First-principles data

| crystal | symmetry | case | functional | remark | result |
|---|---|---|---|---|---|
| tetragonal Al5 Cu1 Rh4 | #123 | - | optB88-vdW | - | density of states N(E) averaged over approximately EF ± 0.2 eV 0.241 states/eV per atom |
| tetragonal As2 Ni7 Ta1(100) | #139 | 5.5 Å thick film | DFT (PBEsol) | - | density of states N(E) averaged over approximately EF ± 0.2 eV 0.794 states/eV per atom |
| hexagonal Ba3 N3 Ru1(0001) | #176 | 8.2 Å thick film | DFT-LDA | - | density of states N(E) averaged over approximately EF ± 0.2 eV 1.086 states/eV per atom |
| CuGe2P3 | Imm2 | (010) surface, 11.3 Å film | DFT (PBEsol) | - | density of states N(E) averaged over approximately EF ± 0.2 eV 0.153 states/eV per atom |
| Mg6Ir2Rh | - | (0001) film, about 8 Å thick (on the ordered crystal's own axes), with In for the outermost Mg | optB88-vdW | - | density of states N(E) averaged over approximately EF ± 0.2 eV 0.276 states/eV per atom |
| hexagonal Ga3 Pt2 Sc3(10-10) | #189 | 6.1 Å thick film | DFT (PBEsol) | doubtful | density of states N(E) averaged over approximately EF ± 0.2 eV 0.741 states/eV per atom |
| rhombohedral Cu1 Ga1 Sn1(11-20) | #166 | 10.7 Å thick film | HISS | doubtful | density of states N(E) averaged over approximately EF ± 0.2 eV 0.272 states/eV per atom |
| hexagonal Ag1 Al3 Ge2 La3(10-10) | #189 | 18.9 Å thick film | r2SCAN+SOC | - | density of states N(E) averaged over approximately EF ± 0.2 eV 0.434 states/eV per atom |
| rhombohedral C3 Nb2 Zr2(11-20) | #166 | 4.8 Å thick film | DFT (PBEsol) | - | density of states N(E) averaged over approximately EF ± 0.2 eV 0.834 states/eV per atom |
| hexagonal C2 Ga1 Mn4 Zn1(11-20) | #187 | 7.1 Å thick film | DFT (r2SCAN) | - | density of states N(E) averaged over approximately EF ± 0.2 eV 0.436 states/eV per atom; degree of spin polarisation around EF -4.04 %; largest local magnetic moment (spin contribution) 3.253 Bohr magnetons |
| PtAg3 | Pm-3m | (311) surface, 3.6 Å film | optB88-vdW | doubtful | density of states N(E) averaged over approximately EF ± 0.2 eV 0.356 states/eV per atom |
| tetragonal Ni8 Sb1(101) | #139 | 12.9 Å thick film | vdW-DF-C09 | - | density of states N(E) averaged over approximately EF ± 0.2 eV 1.544 states/eV per atom; degree of spin polarisation around EF -48.19 %; largest local magnetic moment (spin contribution) 0.402 Bohr magnetons |
| rhombohedral Hf1 N1 Zr2(11-20) | #166 | 8.0 Å thick film | DFT (r2SCAN) | - | density of states N(E) averaged over approximately EF ± 0.2 eV 0.985 states/eV per atom |
| tetragonal Cu1 Pt4(101) | #87 | 9.8 Å thick film | hybrid DFT (HSE06) | - | density of states N(E) averaged over approximately EF ± 0.2 eV 0.781 states/eV per atom |
| monoclinic S2 Sn1 Te2 Zr1 | #6 | free-standing 2D crystal, 3L | HSE06+D3(BJ) | - | density of states N(E) averaged over approximately EF ± 0.2 eV 0.202 states/eV per atom |
| Al1 Ca1 Pt1 | - | (10-10) thin film, thickness ≈ 12 Å, indices referred to the ordered cell, Zr substituted for the outermost Ca | DFT-LDA | - | density of states N(E) averaged over approximately EF ± 0.2 eV 0.610 states/eV per atom |